Computed values

When Pr₂RhPt₃ in R-3m is calculated with r2SCAN, the heat of formation is -1.02 eV atom⁻¹.

We ran r2SCAN on NbAuSn₂ in I4/mmm and found that its heat of formation is 0.06 eV atom⁻¹.

We ran r²SCAN+U on Cu₂V₃O₆ in P-1 and found that its heat of formation is -1.93 eV atom⁻¹.

When V₄SiAs₄ in Pmmn is calculated with r²SCAN+rVV10, the heat of formation is -0.52 eV atom⁻¹.

When Cu₂PF in P6/mmm is calculated with r²SCAN+rVV10, the heat of formation is -0.65 eV atom⁻¹.

We ran r2SCAN on Ti₃C in Immm and found that its heat of formation is -0.48 eV atom⁻¹.

We ran r²SCAN+U+rVV10 on WSeF₂ in P2/m and found that its heat of formation is -1.44 eV atom⁻¹.

When Nb₅MoSb₂ in P-4m2 is calculated with r2SCAN, the heat of formation is -0.32 eV atom⁻¹.